clean Si(100)-p(2×2) (buckled dimers) + 13.5 F/nm², one impact of a neutral 5 eV Cl atom, incident along the normal, aimed at a point 0.1 Å from the highest Si atom, on a line that passes 1.30 Å from F 0.8 Å above the top and 1.50 Å from F 0.6 Å above the top, slab at 0 K, depths below the host's highest atom, negative above it / r2SCAN molecular dynamics (remark: one trajectory, not a mean) / distance of the incident particle from the nearest target atom 116.3 fs into the simulation: 2.54 Å / distance of the incident particle from the nearest target atom 158.7 fs into the simulation: 2.03 Å / distance of the incident particle from the nearest target atom 201.5 fs into the simulation: 2.14 Å / distance of the incident particle from the nearest target atom 242.1 fs into the simulation: 2.20 Å
chlorinated monoclinic HfO₂(1̄11) with 2.3 terminal Cl per nm² and 6.9 bridging Cl per nm², one impact of a neutral 15 eV Ar atom, incident along the normal, aimed at a point 0.1 Å from the highest Hf atom, on a line that passes 0.10 Å from Hf at the top and 1.27 Å from O 1.5 Å below the top, slab at 0 K, depths below the host's highest atom, negative above it / r2SCAN molecular dynamics (remark: one trajectory, not a mean) / distance of the incident particle from the nearest target atom 1.3 fs into the simulation: 3.72 Å / distance of the incident particle from the nearest target atom 8.9 fs into the simulation: 3.20 Å / distance of the incident particle from the nearest target atom 16.6 fs into the simulation: 2.74 Å / distance of the incident particle from the nearest target atom 24.3 fs into the simulation: 2.40 Å / distance of the incident particle from the nearest target atom 34.3 fs into the simulation: 2.19 Å / distance of the incident particle from the nearest target atom 44.2 fs into the simulation: 1.84 Å
β-Si₃N₄(0001) with 6.0 NH₂ and 6.0 NH per nm², following addition of 2.7 HCl per nm², one impact of a neutral 25 eV Ar atom, incident along the normal, on a line that passes 1.67 Å from Cl 1.9 Å above the top and 1.51 Å from H 0.5 Å above the top, slab at 0 K, depths below the host's highest atom, negative above it / r2SCAN molecular dynamics (remark: one trajectory, not a mean) / distance of the incident particle from the nearest target atom 1.2 fs into the simulation: 3.69 Å / distance of the incident particle from the nearest target atom 7.1 fs into the simulation: 3.14 Å / distance of the incident particle from the nearest target atom 13 fs into the simulation: 2.62 Å / distance of the incident particle from the nearest target atom 19 fs into the simulation: 2.21 Å / distance of the incident particle from the nearest target atom 25.2 fs into the simulation: 2.07 Å / distance of the incident particle from the nearest target atom 31.8 fs into the simulation: 2.31 Å